DFT results

Formula, Space group, System, Theory, Remark, Result
polar orthorhombic (Pca21) ZrO2 with Ce on 6.25% of the cation sites, -, "(001) film at +1% biaxial strain, one quasi-random Zr30Ce2O64 cell, single domain, axis 1 the long one and 3 along the polarization as counted from fluorite", LDA, not checked against measurements, piezoelectric constant e33 -2.16 C/m²; piezoelectric constant e31 -1.56 C/m²; piezoelectric constant e32 -1.78 C/m²; piezoelectric constant e15 -0.24 C/m²; piezoelectric constant e24 0.71 C/m²
a-Al2O3 with an OH site density of 7.2 sites/nm², -, "reaction [C11H19O2]* + MoO2Cl2 → Cl* + [C11H19O2]MoO2Cl* at a full inhibitor layer of 2,2,6,6-tetramethyl-3,5-heptanedione (enol) (bound by Hthd + OH* → C11H19O2* + H2O; 1.8 per nm²), less one molecule per cell,, 1.11 nm² cell, gas at 10 Pa", transition-state theory on r2SCAN+rVV10, not checked against measurements; one patch of a glass that a learned potential made; the slab has a lower form; with estimated vibrations, log10 of the prefactor of the reaction from the adsorbed state in s⁻¹ (400 °C) 13.2; log10 of the rate constant of the reaction from the adsorbed state in s⁻¹ (400 °C) 1.9
Sc-doped polar orthorhombic Hf0.5Zr0.5O2 (Pca2₁) with Sc on 6.25% of cation sites and charge-compensating vacancies on 1.56% of O sites, -, "(001) film at -3% biaxial strain, one quasi-random Hf15Zr15Sc2O63 cell", r2SCAN+rVV10, -, mean Born effective charge of Sc 3.93 e; mean Born effective charge of Hf 5.22 e; mean Born effective charge of Zr 5.32 e; mean Born effective charge of O -2.63 e
first transition state in the aqueous cleavage of the Si-O bond of Si(OSiH3)2(NH2)-OSiH3 (a cluster model of silicon oxynitride) by acid hydrolysis with H3O⁺, -, "3 further explicit waters, etchant at 1 mol/L, associative path; at this point: Si-O forms", B3LYP-D4/C-PCM, -, Si-O distance (bond to the leaving group) 1.611 Å; magnitude of the imaginary frequency 133 cm-1; Si-O distance (forming bond) 2.342 Å; angle between the forming bond and the bond to the leaving group 81 degrees
"bare, unpassivated (110) NiAl", -, "surface Ni atom (bonded to 6 Al and 4 Ni, and to Si of the adsorbate; 0.1 Å below the adsorbate-free surface's top heavy atom) beside reacted SiBr4 (split into Br3Si (on Al and Ni) and Br (on Al and Ni)), coverage 1.08 per nm²", r2SCAN on r2SCAN+rVV10 geometries, other products may be lower, "Bader charge of Ni (ground state) -1.87 e; Bader charge of Ni (with the core hole, counting its charge) -1.07 e"
amorphous InGaZnO4 of low density (4.75 g/cm³), -, "O atom (neighbours Ga at 1.82 Å (which has 4 O), Zn at 1.94 Å (4 O), In at 2.04 Å (4 O)), defect-free, quenched sample 2", LAK ΔSCF on r2SCAN geometries, not checked against measurements; a learned potential made the glass, core-level O 1s binding-energy shift (relative to its element's mean in the defect-free film) -0.14 eV
2H-WSe2, P63/mmc, Sn on Se's site, DD-RSH-CAM, a charge may not be stable, highest stable charge 1 e
amorphous In-Ga-Zn-O (In:Ga:Zn = 3:1:2), -, "H atom (neighbours Zn at 1.77 Å (which has 4 O), In at 1.88 Å (5 O); nearest O at 2.40 and 2.66 Å) at interstitial H (charge -1; as H on metal; nearest metals Zn at 1.8 Å, In at 1.9 Å, Zn at 2.5 Å, In at 2.7 Å and Ga at 3.3 Å)", LAK on r2SCAN geometries, "such values missed their lab check, which had only other elements; a learned potential made the glass; usually not the lowest form at this charge; includes a lasting rearrangement of the glass", quadrupole coupling C_Q of ²H 0.059 MHz; field-gradient asymmetry η 0.27
Al(111) (clean surface), -, "P atom (bonded to 3 H, and to Al of the surface) of intact adsorbed PH3, coverage 0.91 per nm²", PBEsol ΔSCF on r2SCAN+rVV10 geometries, not checked against measurements, "core-level P 2p3/2 binding-energy shift (relative to P bonded to 3 H in gaseous PH3, after adding the adsorbate-free surface's work function) -1.68 eV"
gas-phase electron-impact dissociative ionization e + Si(GeH3)Cl3 → SiCl3⁺ + GeH3 + 2e, -, -, PBE0-D3(BJ)//ωB97X-D3(BJ), not checked against measurements, thermochemical threshold energy at 0 K 11.04 eV
Si(001)-(2×1) with all other surface sites capped by H, -, "reaction SiH3CH3(g) → SiH3* + CH3* (dissociative adsorption) at the two atoms of one dimer (bare Si and bare Si), 2.36 nm² cell", rev-vdW-DF2//r2SCAN+rVV10, r2SCAN+rVV10 missed its lab check on barriers, activation barrier (from the adsorbed state) 1.28 eV; transition-state energy (relative to the separated reactants) 0.82 eV; reverse barrier 3.00 eV; overall barrier (largest rise from any state to a later one) 1.28 eV
layered hexagonal (held flat) GaN with Mg on 33.3% of the cation sites and Nb on 16.7% of the cation sites, -, "stress-free, one quasi-random Ga24Mg16Nb8N48 cell", PBEsol, not checked against measurements, energy relative to the wurtzite phase 101.4 meV per formula unit
reactant complex (RC) of the oxidative addition RhCl(CO)(g) + CH4(g) → RhH(CH3)Cl(CO)(g), -, triplet, ωB97M-V//ωB97X-D3(BJ), not checked against measurements; a structure keeps a stray imaginary mode, enthalpy at 298 K relative to the separated reactants -10.7 kJ/mol
a 4-layer stack of BN in Ab Bc Ab Bc stacking, -, "sites lettered from the bottom, anions in capitals, in an applied vertical field D/ε0, positive upward, atoms held fixed", rev-vdW-DF2, not checked against measurements, out-of-plane electronic polarizability per area over ε0 (slope of the potential step against the field) 8.37 Å
gaseous BMe(NH3), -, name: ammine(methyl)boron, binary-encounter-Bethe (BEB) theory on Hartree-Fock orbitals with an ωB97M-V threshold, not checked against measurements, total electron-impact ionization cross section at 50 eV 9.16 Å²; total electron-impact ionization cross section at 70 eV 9.31 Å²; total electron-impact ionization cross section at 100 eV 8.79 Å²; total electron-impact ionization cross section at 200 eV 6.71 Å²; total electron-impact ionization cross section at 500 eV 3.84 Å²; total electron-impact ionization cross section at 1000 eV 2.30 Å²
free pair of neutral zinc and cesium atoms, -, "lowest electronic state found, relative to the separate atoms", scalar-relativistic Hartree-Fock, not checked against measurements, interaction energy (1.3 Å apart) 55.33 eV; interaction energy (1.4 Å apart) 39.04 eV; interaction energy (1.5 Å apart) 28.05 eV; interaction energy (1.6 Å apart) 20.53 eV; interaction energy (1.8 Å apart) 11.71 eV; interaction energy (2 Å apart) 7.122 eV
surface reaction CH2C_ads → CH2_ads + C_ads over Ir(111), -, -, harmonic transition-state theory on rev-vdW-DF2, this method missed its lab check on barriers; further bonds break past the saddle, "log10 of the forward rate constant in s⁻¹ (200 °C) -5.9; log10 of the forward rate constant in s⁻¹ (300 °C) -2.6; log10 of the forward rate constant in s⁻¹ (400 °C) -0.2; log10 of the backward rate constant in s⁻¹ (300 °C, per site at unit coverages) 2.7"
Mo Σ5 (001) twist GB (bcc) with C, -, one solute atom per 0.99 nm², r²SCAN, only its sign was checked against measurements, Rice-Wang change in the work of separation per solute atom (negative if embrittling) (solute left where the cleavage finds it) 0.23 eV; change in the work of separation per area (solute left where the cleavage finds it) 0.04 J/m²
amorphous In-Ga-Zn-O (In:Ga:Zn = 2:1:3), -, "O atom (bonded to 3 In and 1 Zn at 2.00 to 2.19 Å), defect-free, quenched sample 1", LAK on r2SCAN geometries, such values missed their lab check; a learned potential made the glass, quadrupole coupling C_Q of ¹⁷O 1.77 MHz
bare Co(0001) slab, -, "reaction [C2H5O]* + HfCl4 → Cl* + [C2H5O]HfCl3 at a full inhibitor layer of ethanol (bound by EtOH → C2H5O* + ½ H2; 5.4 per nm²), 1.47 nm² cell", rev-vdW-DF2//r2SCAN+rVV10, not checked against measurements, reaction energy (from the separated reactants to the adsorbed products) -0.90 eV; reaction energy (from the separated reactants to the separated products) -0.42 eV
"freestanding HfO2 membrane with (001) faces and 6 cation layers, derived from the polar oIII polymorph (Pca2_1)", -, "polar axis c, 1×2 cell, with 2 × (OH⁻ added on the positive face and H⁺ added on the negative face), doped with 1 Ce for Hf per 52 Å² cell, dopants in the outermost cation layer at the polarization's positive face", r2SCAN+rVV10, not checked against measurements, solution energy (taking up fluorite CeO2 and giving off monoclinic HfO2) -0.384 eV per Ce
"surface reaction SiClF_ad → SiCl_ad + F_ad on Si-precovered, Si-terminated C54-TiSi2(111) (17.6 Si_ad nm⁻²)", -, 1.36 nm² cell, RPBE//rev-vdW-DF2, the layer has a lower arrangement that the search missed; the surface itself rearranges; the layer rearranges into a lower form than its reference; the search may have missed a lower arrangement of the layer, "energy of the transition state less that on the clean surface, both relative to the gas -0.66 eV"
NbAs, I4_1md, -, r²SCAN, not checked against measurements, bulk ballistic conductance per area at 300 K (along [11-1]) 0.0297 ×10¹⁵ S/m²
monoclinic ZrO2, P21/c, "Li on Zr's site, net spin 1 μB at charge 0 and 0 μB at charge -1", DD-r2SCAN, "such barriers missed their lab check, and real ones can be far lower", classical capture barrier from the configuration-coordinate curves (electron capture at charge 0) 1.22 eV; Marcus capture barrier (electron capture at charge 0) 1.01 eV
intrinsic stacking fault on (111) in a random diamond-cubic Si0.833Sn0.167 alloy, -, without segregation, PBEsol on r2SCAN geometries, the same calculation in r2SCAN missed its lab check, fault energy 28.4 mJ/m²
Ru(0001) (clean surface), -, "S atom (in C2H5S; bonded to C, and to 3 Ru of the surface) of the adsorbed product of the step EtSH → SEt* + H* (EtSH dissociates at a bond to H), coverage 0.99 per nm²", r2SCAN ΔSCF on r2SCAN+rVV10 geometries, not checked against measurements; the product may have lower forms, "core-level S 2p3/2 binding-energy shift (relative to S bonded to H and C in gaseous EtSH, after adding the adsorbate-free surface's work function) -1.33 eV; initial-state part of the S 2p3/2 shift (relative to S bonded to H and C in gaseous EtSH, after adding the adsorbate-free surface's work function) 2.48 eV; final-state (screening) part of the S 2p3/2 shift (relative to S bonded to H and C in gaseous EtSH, after adding the adsorbate-free surface's work function) -3.81 eV"
gas-phase reaction AlHF2 → AlF + HF, -, -, CCSD(T)//PBE0-D3(BJ), the same calculation in ωB97M-V missed its lab check on main-group barriers, activation enthalpy at 298 K (one step) 317.0 kJ/mol
gas-phase proton-transfer reaction MoOCl4 + HCOOH → MoO(HCOO)Cl3 + HCl, -, -, ωB97X-D3(BJ), -, Mo-Cl distance (reacting bond in the first reactant) 2.27 Å; Mo-Cl Mayer bond order (reacting bond in the first reactant) 1.09; Hirshfeld charge on the Mo in the first reactant 0.82 e; H-O distance (reacting bond in the second reactant) 0.97 Å; H-O Mayer bond order (reacting bond in the second reactant) 0.95
amorphous In-Ga-Zn-O (In:Ga:Zn = 1:1:2), -, "In atom (neighbours O at 2.06, 2.12, 2.13, 2.13 and 2.27 Å; nearest metal Zn at 2.90 Å), defect-free, quenched sample 2", LAK ΔSCF on r2SCAN geometries, not checked against measurements; a learned potential made the glass, core-level In 3d binding-energy shift (relative to its element's mean in the defect-free film) -0.23 eV
baddeleyite-type HfO2, -, "Ru on the Hf site (RuHf), net spin 3 μB at charge +1 and 2 μB at charge 0", r²SCAN, such energies were too low in their lab check, vertical emission energy if radiative (electron capture at charge +1) 2.48 eV; vertical photoionization energy (electron release from charge 0) 3.91 eV
free pair of neutral phosphorus and chlorine atoms, -, "lowest electronic state found, classical scattering by the repulsive part of the potential, by centre-of-mass energy", scalar-relativistic ωB97M-V, not checked against measurements, momentum-transfer cross section (at 100 eV) 3.23 Å²; momentum-transfer cross section (at 300 eV) 1.77 Å²; momentum-transfer cross section (at 1000 eV) 0.772 Å²; momentum-transfer cross section (at 3000 eV) 0.326 Å²
CsCl-structure RuAl(100) (Al-terminated) with one N_ads per cell, -, 142 Å² surface cell, r²SCAN, not checked against measurements; a wider cell would probably scatter more, fraction of reflected electrons that keep their in-plane wavevector 0.77; fraction of electrons reflected into another band 0.13